Calculated properties

Compound	Space group	Case	Method	Remark	Result
amorphous In-Zn oxide (In:Zn = 1:2)	-	O atom (bonded to 2 In and 2 Zn; 3.50 Å from the defect) at an O vacancy holding two H (charge 0; as two H on metals; the missing O was bonded to 1 In and 3 Zn; nearest metals Zn at 1.8 Å, In at 1.8 Å, Zn at 2.2 Å, Zn at 2.7 Å and In at 3.2 Å)	LAK on r2SCAN geometries	such values missed their lab check; a learned potential made the glass	¹⁷O quadrupole coupling constant (C_Q) -3.11 MHz
amorphous SiO2 on amorphous InGaZnO4 (model 2)	-	added N atom (bonded to 1 Si at 1.68 Å, 1 Zn at 1.91 Å and 1 In at 2.03 Å; 0.6 Å into the amorphous InGaZnO4 from the interface) at an O vacancy with 2 N in place of 2 O beside it (charge 0; 1.3 Å into the amorphous InGaZnO4 from the interface) in a stack	PBEsol ΔSCF on HSE06 geometries	atoms' shifts narrowly missed their lab check; one small model of the interface; includes a wider rearrangement of the stack; atoms move off their sites	N 1s BE vs. amorphous InGaZnO₄ VBM (calibrated to one measured line) 395.07 eV
rearranged form of bare monoclinic HfO2(001), then modified (O replaced by 2 F: 5.7 per nm²)	-	recoil ejection of F from the surface, kick along the outward normal to the F atom, which has 1 F-Hf bond to the surface and is outermost, 1.06 nm² cell at 0 K, one trajectory after a recoil of 8.017 eV	r2SCAN molecular dynamics	the fragment may still share charge with the slab where its flight was stopped	E_kin,⊥ of the F atom at 6.17 fs 6.56 eV; E_kin,⊥ of the F atom at 13.24 fs 4.72 eV; E_kin,⊥ of the F atom at 20.08 fs 3.58 eV; E_kin,⊥ of the F atom at 29.55 fs 2.66 eV; E_kin,⊥ of the F atom at 40.37 fs 2.08 eV; E_kin,⊥ of the F atom at 50.21 fs 1.85 eV
cubic C	Fd3̄m	Al–vacancy pair (Al_{C}–V_{C}), defect charge -2, spin quantum number 1/2, local symmetry approx. C2h	DFT-HSE06	-	net spin magnetization summed over all Al sites 0.02 electrons; net spin magnetization summed over all C sites 0.98 electrons
surface obtained by adding 3.1 F atoms per nm² to bare Al(100)	-	recoil ejection of AlF from the surface, COM kick to AlF along the outward normal, 3 Al-F bonds to slab, group's Al at depth 1.62 Å from topmost atom, A_cell = 1.27 nm², T = 0 K	DFT-r2SCAN	-	mean length of its Al–F bonds with the surface prior to the kick 1.72 Å; d(Al-F) within the group, prior to the kick 1.63 Å; sum of Bader charges over the group's atoms prior to recoil 1.69 e; initial Bader charge of the Al recoil atom 2.52 e; mean Bader charge ⟨q_F⟩ of its bonding partners before the recoil -0.94 e
4H-SiC	P63mc	P on Si's site next to a vacancy of C, on the quasi-cubic site of C and the quasi-cubic site of Si, net spin 1 μB at charge +2 and 0 μB at charge +1, in a metastable form at charge +1	DFT-HSE06	such barriers missed their lab check, and real ones can be far lower	Eb,n (classical, CC diagram, q = +2 before capture) 2.36 eV; Marcus barrier for electron capture in charge state +2 1.67 eV; classical hole-capture energy barrier from the crossing of the configuration-coordinate curves, initial charge +1 0.14 eV; Marcus barrier for valence-band hole capture by the +1 charge state 0.14 eV
alpha-Al₂O₃	R3̄c	Ge-Mg pair (Ge_{Al}–Mg_{Al}), charge +1, spin 1/2, about C1 symmetry, nucleus: Mg with 6 O at 1.93 to 2.11 Å, part of the defect, 2.01 Å from the atom with the most spin	DFT-HSE06	HSE06, which gave the structure, may spread the hole too far; the sign means little, as η is near 1	CQ(²⁵Mg) -6.68 MHz; asymmetry parameter η 0.97
reaction Pt(CH3)(Cp)* → Pt(Cp)* + CH3* on Pt(111)	-	-	rev-vdW-DF2	-	stretched Pt-C bond length in the TS geometry (bond breaking) 2.16 Å; ν_imag of the transition state (magnitude, slab frozen) 233 cm⁻¹; net Bader charge on the adsorbate in the activated complex 0.12 e; E_ZPE(TS) − E_ZPE(IS) -0.07 eV